Simulation summary

tetragonal AlGaSb₂ in P4̄m2, Pb incorporated on the Al sublattice (Pb(Al)), an ordered alloy, with the pure elements as reservoirs
functional: rev-vdW-DF2 with HSE06 band edges
remark: not checked against measurements
formation energy with the Fermi level at midgap: 1.35 eV
defect charge state q (EF at midgap): 1 e

tetragonal Al₂AsSb in P4̄m2, Sc incorporated on the Al sublattice (Sc(Al)), an ordered alloy, with the pure elements as reservoirs
functional: DFT-HSE06
remark: a hybrid suits this metal reservoir poorly; not checked against measurements
formation energy with the Fermi level at midgap: -0.45 eV
defect charge state q (EF at midgap): 0.00 e
energy of formation for net charge 0 with the electron chemical potential at the VBM: -0.45 eV

luzonite-type AlAs₄Ga₃, Pb incorporated on the Al sublattice (Pb(Al)), an ordered alloy, with the pure elements as reservoirs
functional: r2SCAN with HSE06 band edges
remark: not checked against measurements
formation energy with the Fermi level at midgap: 2.03 eV
defect charge state q (EF at midgap): 1 e

MgZnSe2 in P-4m2, Sb on Mg's site, an ordered alloy, with the pure elements as reservoirs
functional: r2SCAN+rVV10 with HSE06 band edges
remark: not checked against measurements
formation energy with the Fermi level at midgap: 3.79 eV
defect charge state q (EF at midgap): 1 e

MgAl2O4 spinel in Fd-3m, P on Al's site, with the pure elements as reservoirs
functional: r2SCAN with HSE06 band edges
remark: not checked against measurements
formation energy with the Fermi level at midgap: 5.12 eV
defect charge state q (EF at midgap): 2 e

rhombohedral Bi₂Se₃, Cu incorporated on the Bi sublattice (Cu(Bi)), with the pure elements as reservoirs
functional: r2SCAN+rVV10 with HSE06 band edges
remark: not checked against measurements
formation energy with the Fermi level at midgap: 1.41 eV
defect charge state q (EF at midgap): -2 e

trigonal FOY, Nb incorporated on the Y sublattice (Nb(Y)), in the growth that favours it most, with chemical potentials relative to the elements of 0 eV for Nb and -3.25 eV for Y
functional: r2SCAN with HSE06 band edges
remark: not checked against measurements
formation energy with the Fermi level at midgap: 0.36 eV

orthorhombic Sb2Se3 in Pnma, interstitial Na, with the pure elements as reservoirs
functional: DFT-HSE06
remark: a lower state may be missing; not checked against measurements
formation energy with the Fermi level at midgap: -1.09 eV
defect charge state q (EF at midgap): 1 e
energy of formation for net charge +1 with the electron chemical potential at the VBM: -1.81 eV

HfO₄Zr in P1̄, Ca incorporated on the Hf sublattice (Ca(Hf)), an ordered alloy, with the pure elements as reservoirs
functional: DFT-HSE06
remark: a hybrid suits this metal reservoir poorly; not checked against measurements
formation energy with the Fermi level at midgap: 3.89 eV
defect charge state q (EF at midgap): -2 e
energy of formation for net charge 0 with the electron chemical potential at the VBM: 6.83 eV
energy of formation for net charge -2 with the electron chemical potential at the VBM: 9.34 eV

InAl3As4 in P-43m, Sc on In's site, an ordered alloy, with the pure elements as reservoirs
functional: DFT-HSE06
remark: a hybrid suits this metal reservoir poorly; not checked against measurements
formation energy with the Fermi level at midgap: -1.04 eV
defect charge state q (EF at midgap): 0.00 e
energy of formation for net charge 0 with the electron chemical potential at the VBM: -1.04 eV

Pb2ZrTiO6 in R3m, Co on Ti's site, with the pure elements as reservoirs
functional: rev-vdW-DF2 with HSE06 band edges
remark: not checked against measurements
formation energy with the Fermi level at midgap: 6.62 eV
defect charge state q (EF at midgap): -1 e

rhombohedral BaTiO3 in R3m, N on O's site, with the pure elements as reservoirs
functional: DFT-HSE06
remark: not checked against measurements
formation energy with the Fermi level at midgap: 4.94 eV
defect charge state q (EF at midgap): -1 e
energy of formation for net charge +4 with the electron chemical potential at the VBM: -1.29 eV
energy of formation for net charge +3 with the electron chemical potential at the VBM: -0.10 eV
energy of formation for net charge +2 with the electron chemical potential at the VBM: 1.67 eV
energy of formation for net charge -1 with the electron chemical potential at the VBM: 7.02 eV